Gd₃OZn (Pm3̄m) / r2SCAN meta-GGA / net magnetic moment 0.00 μB per atom
AmCrO₆ (C2) / r2SCAN+rVV10 / net magnetic moment 0.38 μB per atom
LaSi₃V (P6₃/mmc) / r2SCAN meta-GGA / net magnetic moment 0.00 μB per atom
Br₃H₂INp₂ (P3m1) / r2SCAN+rVV10 / net magnetic moment 0.00 μB per atom
K₂NbO₁₅Si₆ (P1̄) / r2SCAN meta-GGA / net magnetic moment 0.04 μB per atom
Br₈Co₂CsPd (R3̄) / r2SCAN+U+rVV10 / net magnetic moment 0.42 μB per atom
BrClEu (Pnma) / r2SCAN+rVV10 / net magnetic moment 2.33 μB per atom
Au₂NiO₆Zn (C2/c) / r2SCAN+U / net magnetic moment 0.00 μB per atom
Ir₂Mg₂Zn (Immm) / r2SCAN meta-GGA / net magnetic moment 0.00 μB per atom
UMnB4 (Pbam) / r2SCAN meta-GGA / net magnetic moment 0.00 μB per atom
NiMn2Cl6 (C2/m) / r2SCAN+U+rVV10 / net magnetic moment 0.00 μB per atom
Cs2SbCl4F2 (P-1) / r2SCAN+rVV10 / net magnetic moment 0.00 μB per atom
MnV₅ (C2/m) / r2SCAN meta-GGA / net magnetic moment 0.00 μB per atom
Cs2NaZrCl6 (Fm-3m) / r2SCAN+rVV10 / net magnetic moment 0.10 μB per atom
MgV6P4 (P-6m2) / r2SCAN meta-GGA / net magnetic moment 0.15 μB per atom
CrInMo₂O₈ (P3̄m1) / r2SCAN+U / net magnetic moment 0.00 μB per atom
AcCoSn₂ (Cmcm) / r2SCAN meta-GGA / net magnetic moment 0.00 μB per atom
potassium hexachloromolybdate(III) (K₃MoCl₆) (P2₁/c) / r2SCAN+U+rVV10 / net magnetic moment 0.00 μB per atom
RhS₈Ti₄ (C2/m) / r2SCAN meta-GGA / net magnetic moment 0.04 μB per atom
Cu₆F₁₁MgO (P1) / r2SCAN meta-GGA / net magnetic moment 0.26 μB per atom
FeIr₃ (Pmmm) / r2SCAN meta-GGA / net magnetic moment 0.00 μB per atom
Sc4Mg3Au (P4/mmm) / r2SCAN meta-GGA / net magnetic moment 0.00 μB per atom
Co4Ir3 (I4/mmm) / r2SCAN meta-GGA / net magnetic moment 0.00 μB per atom
Br₆PuRb₂Sr (P2₁/c) / r2SCAN+U / net magnetic moment 0.60 μB per atom